At the CCSD(T)//ωB97X-D3(BJ) level, the gas-phase reaction NH3 + SiH(OSiH3)3 → H2 + Si(NH2)(OSiH3)3 (second reactant: a molecular model of a hydride; surface modeled: silica) (remark: not checked against measurements) shows an enthalpic barrier at 298 K from infinitely separated reactants along the singlet reaction path of 150.2 kJ/mol. According to r2SCAN+rVV10, the reaction N-H* + RuCpEt(CO)2 → N-Ru(C5H5)(CO)2* + C2H6 (RuCpEt(CO)2 = dicarbonyl(cyclopentadienyl)(ethyl)ruthenium) on AlN(0001) with 3/4 ML NH2 and 1/4 ML NH3 on the top-layer Al atoms (1.00 nm² cell) (remark: the polar slab has an unscreened field) has a q_Bader of the reacting N atom at the transition state of -1.50 e, a q_Bader of the reacting H atom at the transition state of 0.30 e, a q_Bader of the reacting Ru atom at the transition state of 0.90 e and a q_Bader of the reacting C atom at the transition state of -0.35 e. According to RPBE//rev-vdW-DF2, the reaction NH2* → NH* + H* on Ni(111) (remark: not checked against measurements) has a reaction energy with each species adsorbed separately of -0.23 eV. According to r2SCAN+rVV10, 1L-InSe on polar 1L α-In2Se3 (1×1 on 1×1 cells, the polar layer strained to fit, the polar layer's dipole away from InSe, which lies on its sixfold side) (remark: not checked against measurements) has a ΔEv (InSe edge minus polar-layer edge) of 0.485 eV and a valence band maximum of InSe relative to the vacuum level below the polar layer of -4.832 eV. At the DFT (r2SCAN) level, a free-standing 0.61 nm thick (110) film of nickel monoaluminide (Pm-3m, No. 221) (3 atomic layers, with 8.6 F atoms/nm² adsorbed in an ordered layer on the top face) shows a relaxed interlayer distance between layers 1 and 2 from the top of 2.036 Å and a relaxed interlayer distance between layers 2 and 3 from the top of 2.026 Å. At the r2SCAN+rVV10//rev-vdW-DF2 level, dissociation of adsorbed CN into C and N adatoms on the Si-terminated Mo5Si3(110) surface (remark: the same calculation in rev-vdW-DF2 missed its lab check) shows an Ea from the adsorbed reactant of 2.12 eV. According to DFT (r2SCAN), GaN with 25% cation-site B doping in the layered-hexagonal (h-BN-type) phase, layers held planar (stress-free, one quasi-random Ga36B12N48 cell) (remark: not checked against measurements) has a total energy relative to the wurtzite structure of 326.4 meV per formula unit. According to DFT (LDA), Sr-doped tetragonal (P42/nmc) Hf0.75Zr0.25O2 with Sr on 3.12% of cation sites and compensating vacancies on 1.56% of O sites (stress-free, one quasi-random Hf23Zr8SrO63 cell) (remark: the same calculation in r2SCAN+rVV10 missed its lab check; the tetragonal cell is distorted, and is tetragonal only on average; linear only in small fields) has an orientationally averaged static dielectric constant, clamped cell of 27.9, a minimum principal value of the static relative permittivity tensor at fixed strain of 25.3, a second-largest principal static permittivity at constant strain of 29.1 and a highest principal component of the static clamped-strain permittivity of 29.4. According to DFT (r2SCAN), an O atom (bonded to 4 Zn; 3.16 Å from the defect) at an O vacancy holding one H (charge -1; as H on metal; the missing O was bonded to 1 Ga and 3 Zn; nearest metals Ga at 1.8 Å, Zn at 1.9 Å, Zn at 2.2 Å, Zn at 2.6 Å and Zn at 3.3 Å) in amorphous InGaZnO_x (In/Ga/Zn molar ratio 1/3/6) (remark: such values missed their lab check; a learned potential made the glass; metals trap two of the electrons, and in HSE06 such forms are almost never as stable as charge +1; the sign means little, as η is near 1) has a ¹⁷O quadrupole coupling C_Q (eQV_zz/h) of 2.18 MHz and a ηQ of 0.94. At the hybrid DFT (HSE06) level, cubic Laves phase Al2Lu (remark: not checked against measurements) shows an areal ballistic conductance for transport normal to the (001) plane of 0.506 ×10¹⁵ S/m², an areal ballistic conductance for transport normal to the (110) plane of 0.521 ×10¹⁵ S/m², an areal ballistic conductance for transport normal to the (111) plane of 0.524 ×10¹⁵ S/m² and an orientation-averaged ballistic conductance per unit area of 0.519 ×10¹⁵ S/m². According to r2SCAN ΔSCF on r2SCAN+rVV10 geometries, a C atom (in C3H7Si; bonded to 2 H, C and Si) of reacted Si(nPr)Cl3 (split into C3H7Si (on Mo) and 3 × Cl (on Mo)) on clean (110) surface of molybdenum (coverage 0.89 per nm²) (remark: not checked against measurements; other products may be lower) has a core-level C 1s binding-energy shift (relative to C bonded to 2 H, C and Si in gaseous Si(nPr)Cl3, after adding the adsorbate-free surface's work function) of -2.16 eV, an initial-state part of the C 1s shift (relative to C bonded to 2 H, C and Si in gaseous Si(nPr)Cl3, after adding the adsorbate-free surface's work function) of -0.05 eV and a final-state (screening) part of the C 1s shift (relative to C bonded to 2 H, C and Si in gaseous Si(nPr)Cl3, after adding the adsorbate-free surface's work function) of -2.11 eV. At the B2GP-PLYP-D3(BJ)//ωB97X-D3(BJ) level, gaseous RhMeF2 (name: difluoro(methyl)rhodium) (remark: not checked against measurements) shows a vertical IE of 10.14 eV, an AIE of 9.92 eV, a vertical electron affinity (VEA) of 2.51 eV, an EA_adiab of 2.77 eV and an anion VDE of 3.04 eV.